Calculated properties

With GGA-PBEsol, we obtain for Cd₄ZnS₅ (#160) a harmonic average of the effective mass of holes over crystal directions of 0.306 m_e.
With SCAN, we obtain for KIrTe₂ (#194) a harmonic average of the effective mass of holes over crystal directions of 0.662 m_e.